DFT results

PBEsol ΔSCF on r2SCAN+rVV10 geometries gives a B atom (in B2H6; bonded to 3 H, and to Si of the surface) of reacted B2H6 (rearranged) on bare Si(100), with buckled dimers (p(2×2)) (coverage 0.85 per nm²) (remark: its lab check passed, but had no case like this; other products may be lower) a core-level B 1s binding energy (from the vacuum level of the adsorbate-free surface, calibrated to one measured line) of 193.62 eV.

PBEsol ΔSCF on r2SCAN+rVV10 geometries gives a B atom (bonded to 3 Cl, and to O of the surface) of intact adsorbed BCl3 on pristine monoclinic HfO2(-111) (surface coverage 0.76 nm⁻²) (remark: its lab check passed, but had no case like this) a core-level B 1s binding energy (from the vacuum level of the adsorbate-free surface, calibrated to one measured line) of 197.89 eV.

PBEsol ΔSCF on r2SCAN+rVV10 geometries gives a B atom (in BClHO; bonded to O and Cl, and to O of the surface) of the adsorbed product of the step O-BCl2* + H2O → O-BCl(OH)* + HCl (earlier: BCl3 binds at O-H and loses Cl as HCl) on low-cristobalite SiO2 (101) facet terminated by single silanols at 4.9/nm² (surface coverage 0.61 nm⁻²) (remark: its lab check passed, but had no case like this; the product may have lower forms) a core-level B 1s binding energy (from the vacuum level of the adsorbate-free surface, calibrated to one measured line) of 198.97 eV.

RPBE ΔSCF on r2SCAN+rVV10 geometries gives a B atom (in BCl2; bonded to 2 Cl, and to 2 Rh of the surface) of reacted BCl3 (split into BCl2 (on Rh) and Cl (on Rh)) on bare Rh(111) (coverage 1.01 per nm²) (remark: its lab check passed, but had no case like this; other products may be lower) a core-level B 1s binding energy (from the Fermi level, calibrated to one measured line) of 190.23 eV.

PBEsol ΔSCF on r2SCAN+rVV10 geometries gives a B atom (in BH3; bonded to 3 H, and to 3 W of the surface) of reacted B2H6 (split into BH3 (on W), BH2 (on W) and H (on W)) on clean (110) surface of tungsten (surface coverage 0.88 nm⁻²) (remark: its lab check passed, but had no case like this; other products may be lower) a core-level B 1s binding energy (from the Fermi level, calibrated to one measured line) of 189.17 eV.

r2SCAN ΔSCF on r2SCAN+rVV10 geometries predicts that a B atom (bonded to 3 Br, and to O of the surface) of intact adsorbed BBr3 on hydroxylated α-Al2O3(0001), with 15.3 bridging OH per nm² (coverage 0.73 per nm²) (remark: its lab check passed, but had no case like this; a bond of the surface opens) has a core-level B 1s binding energy (from the vacuum level of the adsorbate-free surface, calibrated to one measured line) of 196.95 eV.